DFT results

With DFT-HSE06, we obtain for monoclinic Sc3C2 [C2/m, monoclinic] a density of states within about 0.4 eV of the Fermi energy of 0.237 states/eV per atom.